First-principles data

Q: What does LAK on r2SCAN geometries give for an In atom (bonded to 6 O at 2.07 to 2.42 Å) in amorphous In-Ga-Zn-O (In:Ga:Zn = 2:1:1) (undefected host, quenched structure no. 6) (remark: such values missed their lab check, which had only other elements; a learned potential made the glass)?
A: The ¹¹⁵In nuclear quadrupole coupling constant (C_Q) is 307 MHz.